Simulation summary

According to PBE, HfSnO4 [Pm] (remark: doubtful: it includes the strain energy of another functional's geometry) has a ΔE relative to the P21/m ordered structure (40% unlike pairs) of 8.650 meV atom⁻¹.